Compound, Space group, System, Functional, Remark, Result
monoclinic zirconia, "P21/c, monoclinic", "niobium–fluorine complex (Nb_Zr–F_i), charge 0, atom: F with 4 Zr at 2.15 to 2.74 Å and 7 O at 2.30 to 2.73 Å, part of the defect", HSE06 ΔSCF on r2SCAN geometries, "such values missed their lab check, which had only other elements", core-level F 1s binding-energy shift (relative to F on O's site at charge +1) -2.05 eV
zircon-type ZrSiO4, -, "fluorine–hydrogen complex (F_O–H_i), charge 0, atom: F with 1 Si at 2.12 Å, 2 Zr at 2.19 to 2.25 Å and 7 O at 2.37 to 2.74 Å, part of the defect", PBEsol ΔSCF on r2SCAN geometries, "such values missed their lab check, which had only other elements", core-level F 1s binding-energy shift (relative to F on O's site at charge +1) -2.96 eV
bare anatase TiO2(101), -, "F atom (bonded to Mo; F-Mo 1.84 Å; one of 2 alike) of intact adsorbed MoF6, coverage 0.86 per nm²", r2SCAN ΔSCF on r2SCAN+rVV10 geometries, "not checked against measurements; at best metastable, as a reacted form is lower", core-level F 1s binding-energy shift (relative to F bonded to Mo in gaseous MoF6) -2.83 eV; initial-state part of the F 1s shift (relative to F bonded to Mo in gaseous MoF6) -1.24 eV; final-state (screening) part of the F 1s shift (relative to F bonded to Mo in gaseous MoF6) -1.59 eV
bare MgO(100), -, "F atom (bonded to C; F-C 1.37 Å) of intact adsorbed hexafluorobutadiene, coverage 0.71 per nm²", r2SCAN ΔSCF on r2SCAN+rVV10 geometries, "not checked against measurements; at best metastable, as a reacted form is lower", "core-level F 1s binding-energy shift (relative to F bonded to C in gaseous C4F6, 1.35 Å from its heavy neighbour) -2.78 eV; initial-state part of the F 1s shift (relative to F bonded to C in gaseous C4F6, 1.35 Å from its heavy neighbour) -1.71 eV; final-state (screening) part of the F 1s shift (relative to F bonded to C in gaseous C4F6, 1.35 Å from its heavy neighbour) -1.07 eV"
calcium fluoride (CaF2), "Fm-3m, cubic", "oxygen–fluorine complex (O_F–F_i), charge 0, atom: F with 1 O at 1.48 Å and 3 Ca at 2.46 to 2.47 Å, part of the defect", r2SCAN ΔSCF, "such values missed their lab check, which had only other elements; the ground state's spin is unsure; less sure, as charge may have moved towards the hole", core-level F 1s binding-energy shift (relative to the perfect crystal) 2.38 eV; final-state (screening) part of the F 1s shift (relative to the perfect crystal) -0.95 eV
bare α-Al2O3 (0001) substrate, -, "F atom (bonded to C, and to Al of the surface) of intact adsorbed CH3F, adsorbate coverage of 0.73 per nm²", HSE06 ΔSCF on r2SCAN+rVV10 geometries, "not checked against measurements; less sure, as electrons probably drifted into a level that the hole pulls down", core-level F 1s binding-energy shift (relative to F bonded to C in gaseous CH3F) 1.14 eV
"HfO2(001) (monoclinic, aminated, 3.8 bridging NH2 + 3.8 bridging OH per nm²)", -, "F atom (bonded to 2 Hf of the surface) of reacted HF (split into F (on Hf) and H (on N)), adsorbate coverage of 0.95 per nm²", PBEsol ΔSCF on r2SCAN+rVV10 geometries, "not checked against measurements; the surface is metastable, as it has a lower form; other products may be lower", core-level F 1s binding-energy shift (relative to F bonded to H in gaseous HF) -5.02 eV
pristine p(2×2)-reconstructed Ge(100) with buckled dimers, -, "F atom (bonded to Ge of the surface; one of 2 alike) of the adsorbed product of the step WF5* → WF4* + F* (earlier: WF6 dissociates at its bond to F), adsorbate coverage of 0.78 per nm²", HSE06 ΔSCF on r2SCAN+rVV10 geometries, "not checked against measurements; the product may have lower forms; less sure, as electrons probably drifted into a level that the hole pulls down", core-level F 1s binding-energy shift (relative to F bonded to W in gaseous WF6) -5.05 eV
bare InP(110), -, "F atom (bonded to Mo; one of 6 alike) of intact adsorbed MoF6, coverage 0.68 per nm²", PBEsol ΔSCF on r2SCAN+rVV10 geometries, "not checked against measurements; less sure, as electrons probably drifted into a level that the hole pulls down", core-level F 1s binding-energy shift (relative to F bonded to Mo in gaseous MoF6) -3.70 eV
bare In0.5Ga0.5As (110) substrate, -, "F atom (bonded to Ga of the surface) of reacted ClF3 (split into Cl (on As and In), F (on Ga), F (on In) and F (on Ga and In)), adsorbate coverage of 0.69 per nm²", PBEsol ΔSCF on r2SCAN+rVV10 geometries, not checked against measurements; the alloy is an ordered stand-in; other products may be lower, "core-level F 1s binding-energy shift (relative to F bonded to Cl in gaseous ClF3, a mean over 3 such atoms) -4.81 eV"
"Si0.5Ge0.5(100) with Si–OH and Ge–H on every dimer, alternating sides along the dimer row", -, "F atom (bonded to Si of the surface; F-surface Si 1.63 Å) of reacted SF6 (split into F4S (with no bond to the surface) and 2 × F (on Si)), adsorbate coverage of 0.82 per nm²", r2SCAN ΔSCF on r2SCAN+rVV10 geometries, not checked against measurements; one random arrangement of the alloy; other products may be lower, core-level F 1s binding-energy shift (relative to F bonded to S in gaseous SF6) -4.68 eV; initial-state part of the F 1s shift (relative to F bonded to S in gaseous SF6) -2.15 eV; final-state (screening) part of the F 1s shift (relative to F bonded to S in gaseous SF6) -2.53 eV
bare Ru(0001), -, "F atom (bonded to C; F-C 1.35 Å; one of 2 alike) of intact adsorbed hexafluorobutadiene, coverage 0.99 per nm²", r2SCAN ΔSCF on r2SCAN+rVV10 geometries, not checked against measurements, "core-level F 1s binding-energy shift (relative to F bonded to C in gaseous C4F6, F-C 1.31 Å, after adding the adsorbate-free surface's work function) -3.73 eV; initial-state part of the F 1s shift (relative to F bonded to C in gaseous C4F6, F-C 1.31 Å, after adding the adsorbate-free surface's work function) -0.98 eV; final-state (screening) part of the F 1s shift (relative to F bonded to C in gaseous C4F6, F-C 1.31 Å, after adding the adsorbate-free surface's work function) -2.75 eV"
bare AlN (10-10) substrate, -, "F atom (bonded to C; F-C 1.36 Å; one of 3 alike) of intact adsorbed hexafluorobutadiene, adsorbate coverage of 1.08 per nm²", HSE06 ΔSCF on r2SCAN+rVV10 geometries, "not checked against measurements; at best metastable, as a reacted form is lower", "core-level F 1s binding-energy shift (relative to F bonded to C in gaseous C4F6, a mean over 3 such atoms) -2.95 eV"
"fluorinated wurtzite ZnO(10-10), with 11.9 F per nm²", -, "F atom (bonded to C; one of 6 alike) of intact adsorbed hexafluoroacetylacetone (enol), coverage 0.75 per nm²", PBEsol ΔSCF on r2SCAN+rVV10 geometries, "not checked against measurements; the surface is metastable, as it has a lower form; at best metastable, as a reacted form is lower; a bond of the surface opens", "core-level F 1s binding-energy shift (relative to F bonded to C in gaseous Hhfac, a mean over 6 such atoms) -0.06 eV"
bare β-Si3N4(0001), -, "F atom (bonded to C, and to Si of the surface) of intact adsorbed octafluorocyclobutane, coverage 0.67 per nm²", HSE06 ΔSCF on r2SCAN+rVV10 geometries, "not checked against measurements; the surface is metastable, as it has a lower form; at best metastable, as a reacted form is lower", core-level F 1s binding-energy shift (relative to F bonded to C in gaseous C4F8) 0.09 eV
bare Rh(111) surface, -, "F atom (in F5W; bonded to W, and to Rh of the surface; one of 2 alike) of the adsorbed product of the step WF6 → WF5* + F*, adsorbate coverage of 1.01 per nm²", PBEsol ΔSCF on r2SCAN+rVV10 geometries, not checked against measurements; the product may have lower forms, "core-level F 1s binding-energy shift (relative to F bonded to W in gaseous WF6, after adding the adsorbate-free surface's work function) -3.98 eV"